Simulation summary

compound	system	theory	remark	result
freestanding HfO2 membrane with (112) faces and 8 cation layers, derived from the tetragonal P42/nmc polymorph	indexed on a 3.6 × 3.6 × 5.2 Å cell, with 1 × (O added as a peroxide) on each face per 36 Å² cell	r2SCAN+rVV10	not checked against measurements	average bond length in cation layer 7 from the surface with the higher vacuum level 2.136 Å; average bond length in cation layer 8 from the surface with the higher vacuum level 2.101 Å
Pca2_1 Hf0.5Zr0.5O2 (101) slab in vacuum (12 cation layers)	polar axis c, Hf and Zr in alternate planes, with 3 H2O taken up on each face and 1 × (H⁺ taken off on the positive face and H⁺ added on the negative face) per 37 Å² cell	r2SCAN+rVV10	not checked against measurements	average nearest-neighbour bond length in cation plane 7 starting from the polarisation's positive face 2.140 Å; average nearest-neighbour bond length in cation plane 8 starting from the polarisation's positive face 2.139 Å; average nearest-neighbour bond length in cation plane 9 starting from the polarisation's positive face 2.140 Å; average nearest-neighbour bond length in cation plane 10 starting from the polarisation's positive face 2.139 Å; average nearest-neighbour bond length in cation plane 11 starting from the polarisation's positive face 2.143 Å; average nearest-neighbour bond length in cation plane 12 starting from the polarisation's positive face 2.122 Å